DFT results

At the r2SCAN level, Mo2IrPt5 in Amm2 (-1% equibiaxial strain in (001)) shows a density of states N(E) averaged over approximately E_F ± 0.2 eV of 0.778 states/eV per atom, an elastic strain energy of 4.948 meV atom⁻¹ and a mean in-plane stress (negative in compression) of -5.146 GPa.
According to r2SCAN, RhAuCu4 in Pmmm (-1.5% equibiaxial strain in (001)) has a density of states N(E) averaged over approximately E_F ± 0.2 eV of 0.651 states/eV per atom, an elastic strain energy of 3.095 meV atom⁻¹ and a mean in-plane stress (negative in compression) of -2.247 GPa.
At the LDA level, Rh2NiAl4 in R-3m (-4.5% equibiaxial strain in (0001)) shows a density of states N(E) averaged over approximately E_F ± 0.2 eV of 0.260 states/eV per atom.
According to HSE06, Sr2RhNiSi2 in P-4m2 has a density of states N(E) averaged over approximately E_F ± 0.2 eV of 0.397 states/eV per atom.